When cobalt replacing chromium (site 2 of 3) in rhombohedral Cr2Se3 (25% Co) is calculated with r²SCAN, the a-axis length is 6.278 Å, the c-axis length is 16.89 Å, the ⟨d_NN⟩ (dopant site, 6-fold coordination) is 2.472 Å and the relative variation of the volume per atom is -6.054 %.
We ran r2SCAN+D3(BJ) on 1T-TiSe2 and found that its a-axis length is 3.534 Å and its c-axis length is 6.048 Å. When TiSe2 (P-3m1) is measured, a = 3.535 Å (CdI2 type).